Simulation summary

At the r²SCAN level, La4OsCI2 (No. 164) shows a density ρ of 7.04 g/cm^3, a signed distance to the hull of all other phases (positive above) of 47 meV atom⁻¹, a cohesive energy per atom of 5.09 eV per atom and a density of states at the Fermi level of 0.47 per eV per atom.
According to r²SCAN+rVV10, Mo3Sb5Te2 (No. 139) has a density ρ of 8.67 g/cm^3, a signed distance to the hull of all other phases (positive above) of -15 meV atom⁻¹ and a cohesive energy per atom of 3.86 eV per atom.
At the r²SCAN level, V3Mn15Fe3Si7 (No. 146) shows a density ρ of 7.16 g/cm^3, a signed distance to the hull of all other phases (positive above) of 39 meV atom⁻¹, a cohesive energy per atom of 4.20 eV per atom and a density of states at the Fermi level of 0.34 per eV per atom.
According to r²SCAN, TiNb3V7Mo (No. 8) has a density ρ of 7.08 g/cm^3, a signed distance to the hull of all other phases (positive above) of 22 meV atom⁻¹, a cohesive energy per atom of 5.22 eV per atom and a density of states at the Fermi level of 0.92 per eV per atom.